First-principles data

With transition-state theory on RPBE with r²SCAN+rVV10's prefactor, we obtain for a single adatom of W on Cu(111) with one quarter of its top-layer sites taken by Ga (remark: not checked against measurements; functionals disagree on its spin; the added element's arrangement is assumed) a k_hop per path along the easiest direction (T = 25 °C) of 1e+10 s⁻¹ and a k_hop per path along the easiest direction (T = 100 °C) of 2.6e+10 s⁻¹. Calculations on a lone Ni adatom on 1.5% biaxially compressed W(110) with transition-state theory on r²SCAN+rVV10 (remark: not checked against measurements) yield a k_hop per path along the easiest direction (T = 25 °C) of 3400 s⁻¹, a k_hop per path along the easiest direction (T = 100 °C) of 180000 s⁻¹, a k_hop per path along the easiest direction (T = 250 °C) of 1.6e+07 s⁻¹ and a k_hop per path along the easiest direction (T = 400 °C) of 1.9e+08 s⁻¹.